r²SCAN gives Bi12NiTa3O28 (P1) a formation energy of -1.68 eV per atom.
r2SCAN+U predicts that MgNiMn3O8 (R-3m) has a formation energy of -1.94 eV per atom.
r2SCAN+U+rVV10 gives Ni7SnO16 (P-3m1) a formation energy of -0.75 eV per atom.
r²SCAN predicts that Ge5Te6 (P-31c) has a formation energy of -0.01 eV per atom.
r²SCAN predicts that BiAl(BO3)2 (C2) has a formation energy of -2.46 eV per atom.
HSEsol predicts that Ba2SnTe3 (C2/c) (no spin) has a formation energy of -1.41 eV per atom.
r2SCAN+rVV10 predicts that CdZn2Te3 (Cc) has a formation energy of -0.52 eV per atom.
HSE gives Er2HfS5 (Pnma) a formation energy of -2.09 eV per atom.
r²SCAN predicts that Pr2Zn2I (P-6m2) has a formation energy of -0.76 eV per atom.
r2SCAN+rVV10 predicts that Sr2HfS4 (Pbca) has a formation energy of -2.17 eV per atom.
r²SCAN predicts that Cs12MnIr3F28 (Immm) has a formation energy of -2.64 eV per atom.
r²SCAN gives K3NpO4(O2) (P2_1/c) a formation energy of -2.07 eV per atom.
r2SCAN+rVV10 gives RhB26N27 (Cm) a formation energy of -1.28 eV per atom.
r2SCAN+rVV10 predicts that Sr2ZnMoO6 (P21/c) has a formation energy of -2.66 eV per atom.
r2SCAN+rVV10 predicts that TbCoSc6I12 (R-3) has a formation energy of -1.29 eV per atom.
r²SCAN gives YRe2SiC (Cmcm) a formation energy of -0.54 eV per atom.